Calculated properties

Q: What does detailed balance with unit sticking on r2SCAN+rVV10//rev-vdW-DF2 give for the SiCl₄ adsorbate on Ni(111) (remark: the same calculation in rev-vdW-DF2 missed its lab check on binding energies)?
A: The log10 of the desorption rate constant in s⁻¹ (200 °C) is 10.2, the log10 of the desorption rate constant in s⁻¹ (300 °C) is 11.1 and the log10 of the desorption rate constant in s⁻¹ (400 °C) is 11.6.

Q: What does detailed balance with unit sticking on r2SCAN+rVV10//rev-vdW-DF2 give for Al(CH3)3 adsorbed on Al/Ru-terminated RuAl(110) (remark: the same calculation in rev-vdW-DF2 missed its lab check on binding energies; the slab's lower magnetic state isn't used)?
A: The log10 of the desorption rate constant in s⁻¹ (200 °C) is -4.0, the log10 of the desorption rate constant in s⁻¹ (300 °C) is -0.2 and the log10 of the desorption rate constant in s⁻¹ (400 °C) is 2.5.

Task: estimate the detailed balance with unit sticking on rev-vdW-DF2 result for SiCl₃CH₃ on Si/Ti-terminated Ti₅Si₃(0001) (remark: this method missed its lab check on binding energies; the program warned about an electronic state).
Answer: log10 of the desorption rate constant in s⁻¹ (200 °C) 6.5, log10 of the desorption rate constant in s⁻¹ (300 °C) 8.3 and log10 of the desorption rate constant in s⁻¹ (400 °C) 9.5

Task: estimate the detailed balance with unit sticking on optB88-vdW//rev-vdW-DF2 result for I adatom on Co/Si-terminated CoSi₂(110) (remark: the same calculation in rev-vdW-DF2 missed its lab check on binding energies).
Answer: log10 of the desorption rate constant in s⁻¹ (200 °C) -13.2, log10 of the desorption rate constant in s⁻¹ (300 °C) -8.5 and log10 of the desorption rate constant in s⁻¹ (400 °C) -5.2

Q: What does detailed balance with unit sticking on r2SCAN+rVV10//rev-vdW-DF2 give for Ir(MeCp)(cod) adsorbed on Ir(100) (cod: 1,5-cyclooctadiene) (remark: the same calculation in rev-vdW-DF2 missed its lab check on binding energies)?
A: The log10 of the desorption rate constant in s⁻¹ (200 °C) is -4.2, the log10 of the desorption rate constant in s⁻¹ (300 °C) is -0.4 and the log10 of the desorption rate constant in s⁻¹ (400 °C) is 2.3.

Q: What does detailed balance with unit sticking on r2SCAN+rVV10//rev-vdW-DF2 give for BH₂OC(CF₃)(CHC(CF₃)(O)) on the (100) surface of rhodium (remark: the same calculation in rev-vdW-DF2 missed its lab check on binding energies; a lower, chelated state may have been missed; some starts fell apart, so it may be short-lived)?
A: The log10 of the desorption rate constant in s⁻¹ (200 °C) is -17.6, the log10 of the desorption rate constant in s⁻¹ (300 °C) is -11.3 and the log10 of the desorption rate constant in s⁻¹ (400 °C) is -7.0.

Task: estimate the detailed balance with unit sticking on optB88-vdW//rev-vdW-DF2 result for the SiH(CH₃)₃ adsorbate on Pt(111) (remark: the same calculation in rev-vdW-DF2 missed its lab check on binding energies).
Answer: log10 of the desorption rate constant in s⁻¹ (200 °C) 8.7, log10 of the desorption rate constant in s⁻¹ (300 °C) 9.8 and log10 of the desorption rate constant in s⁻¹ (400 °C) 10.6

Q: What does detailed balance with unit sticking on r2SCAN+rVV10//rev-vdW-DF2 give for SiF2 adsorbed on Si-terminated ZrSi2(021) (axes c < a < b) (remark: the same calculation in rev-vdW-DF2 missed its lab check on binding energies)?
A: The log10 of the desorption rate constant in s⁻¹ (200 °C) is -9.6, the log10 of the desorption rate constant in s⁻¹ (300 °C) is -5.0 and the log10 of the desorption rate constant in s⁻¹ (400 °C) is -1.9.

Task: estimate the detailed balance with unit sticking on RPBE//rev-vdW-DF2 result for cyclic CH₂CH₂CH₂CHCH adsorbed on Al-terminated Ni₂Al₃(10-11) (remark: the same calculation in rev-vdW-DF2 missed its lab check on binding energies).
Answer: log10 of the desorption rate constant in s⁻¹ (200 °C) 9.7, log10 of the desorption rate constant in s⁻¹ (300 °C) 11.1 and log10 of the desorption rate constant in s⁻¹ (400 °C) 12.0

Task: estimate the detailed balance with unit sticking on r2SCAN+rVV10//rev-vdW-DF2 result for RuCp2 adsorbed on Ru(10-11) (remark: the same calculation in rev-vdW-DF2 missed its lab check on binding energies).
Answer: log10 of the desorption rate constant in s⁻¹ (200 °C) -0.9

Task: estimate the detailed balance with unit sticking on rev-vdW-DF2 result for SiH3Br adsorbed on Sc/Si-terminated ScSi(010) (axes c < a < b) (remark: this method missed its lab check on binding energies; some starts fell apart, so it may be short-lived).
Answer: log10 of the desorption rate constant in s⁻¹ (200 °C) -2.0, log10 of the desorption rate constant in s⁻¹ (300 °C) 1.1 and log10 of the desorption rate constant in s⁻¹ (400 °C) 3.3

Q: What does detailed balance with unit sticking on r2SCAN+rVV10//rev-vdW-DF2 give for AlCl₂I on the θ-CuAl₂(101) surface terminated by Al and Cu (remark: the same calculation in rev-vdW-DF2 missed its lab check on binding energies)?
A: The log10 of the desorption rate constant in s⁻¹ (200 °C) is -2.8, the log10 of the desorption rate constant in s⁻¹ (300 °C) is 0.6 and the log10 of the desorption rate constant in s⁻¹ (400 °C) is 2.9.

Q: What does detailed balance with unit sticking on r2SCAN+rVV10//rev-vdW-DF2 give for N₂ adsorbed on Al/Cu-terminated η2-CuAl (001) (b < c < a axis convention) (remark: the same calculation in rev-vdW-DF2 missed its lab check on binding energies)?
A: The log10 of the desorption rate constant in s⁻¹ (200 °C) is 12.8, the log10 of the desorption rate constant in s⁻¹ (300 °C) is 13.1 and the log10 of the desorption rate constant in s⁻¹ (400 °C) is 13.2.

Q: What does detailed balance with unit sticking on optB88-vdW//rev-vdW-DF2 give for NO on Si-terminated HfSi(210) (b < c < a setting) (remark: the same calculation in rev-vdW-DF2 missed its lab check on binding energies)?
A: The log10 of the desorption rate constant in s⁻¹ (200 °C) is -18.3, the log10 of the desorption rate constant in s⁻¹ (300 °C) is -12.2 and the log10 of the desorption rate constant in s⁻¹ (400 °C) is -7.8.

Task: estimate the detailed balance with unit sticking on r2SCAN+rVV10//rev-vdW-DF2 result for Al(N(CH₃)₂)2F adsorbed on Al-terminated D0₂₃-ZrAl₃(110) (remark: the same calculation in rev-vdW-DF2 missed its lab check on binding energies).
Answer: log10 of the desorption rate constant in s⁻¹ (200 °C) -14.9, log10 of the desorption rate constant in s⁻¹ (300 °C) -8.9 and log10 of the desorption rate constant in s⁻¹ (400 °C) -4.7

Q: What does detailed balance with unit sticking on r2SCAN+rVV10//rev-vdW-DF2 give for Al(CH₃CH(CH₂)CH₃)2Cp adsorbed on Al-terminated NiAl(100) (remark: the same calculation in rev-vdW-DF2 missed its lab check on binding energies; a bond is so stretched that an adsorbate may be little more than its pieces; an adsorbate's ring lies on the surface, and has nearly left its metal)?
A: The log10 of the desorption rate constant in s⁻¹ (200 °C) is -12.4, the log10 of the desorption rate constant in s⁻¹ (300 °C) is -6.6 and the log10 of the desorption rate constant in s⁻¹ (400 °C) is -2.6.